Computed values

B2AsBi (R3m) / HSE / calculated electronic band gap 0.81 eV
Eu3TiPt4 (P4/mmm, #123) / GGA-PBEsol / calculated electronic band gap 0.00 eV
CrPt2Cd (P4/mmm), +2.4% uniaxial strain along [110] / AM05 / calculated electronic band gap 0.00 eV
Ta3NbC4 (Fmm2), on the lattice of NbW3C4 / GGA-PBEsol / calculated electronic band gap 0.00 eV